Calculated properties

Crystal	Symmetry	System	Functional	Remark	Formation energy [eV]
ScBi₃O₆	P2₁/c	neutral vacancy on the O sublattice (VO) (site 1 of 3), 40-site supercell, all Δμ = 0 relative to the elemental phases	HSE06 hybrid DFT	doubtful: it includes the strain energy of another functional's geometry	3.45
Nb2W3Mo2	R-3m	neutral Mo-on-Nb antisite, 28-atom cell, from the pure elements	r2SCAN meta-GGA	-	0.24